## RhPdGe2 (Pmn21)
r2SCAN meta-GGA results
avg. Im ε_inter for λ from 800 to 2500 nm: 17

## YScSb2 (P4/mmm)
r²SCAN+rVV10 results
avg. Im ε_inter for λ from 800 to 2500 nm: 11

## ErPdSi (Pmmn)
r2SCAN meta-GGA results
avg. Im ε_inter for λ from 800 to 2500 nm: 24

## ordered Y2ZnIn0.5Al0.5 (R-3m)
r2SCAN meta-GGA results
avg. Im ε_inter for λ from 800 to 2500 nm: 23

## TaRh6Sn (P4/mmm)
r2SCAN meta-GGA results
avg. Im ε_inter for λ from 800 to 2500 nm: 48

## Ba2ZnAl2 (Immm)
r2SCAN meta-GGA results
avg. Im ε_inter for λ from 800 to 2500 nm: 16

## ordered Au3In0.75Ga0.25 (P4/mmm)
r2SCAN meta-GGA results
avg. Im ε_inter for λ from 800 to 2500 nm: 18

## MnIrO4 (I4_1md)
r²SCAN+U results
avg. Im ε_inter for λ from 800 to 2500 nm: 14